Simulation summary

Formula; Symmetry; Method; Result
C₁₂H₉ClN₄OS; #2; r2SCAN+rVV10; "abs(C_Q) for S 36.1 MHz; frequency of the uppermost S NQR line 20.0 MHz; V_zz(Cl) 35.5 ×10²¹ V/m²; Cl-site field-gradient asymmetry parameter 0.19; abs(C_Q) for Cl 70.2 MHz; frequency of the uppermost Cl NQR line 35.3 MHz"
Sc3Ru3GeAs2; P-62m; r2SCAN; "abs(C_Q) for Ru 30.2 MHz; frequency of the uppermost Ru NQR line 8.96 MHz; V_zz(Ge) -3.95 ×10²¹ V/m²; Ge-site field-gradient asymmetry parameter 0.00; abs(C_Q) for Ge 18.7 MHz; frequency of the uppermost Ge NQR line 3.12 MHz"
Sr4In2Ga; R-3m; r2SCAN; "abs(C_Q) for Ga 0.166 MHz; frequency of the uppermost Ga NQR line 0.083 MHz"
HfTa₂N₄; #63; r2SCAN; "abs(C_Q) for Ta 228 MHz; frequency of the uppermost Ta NQR line 48.9 MHz"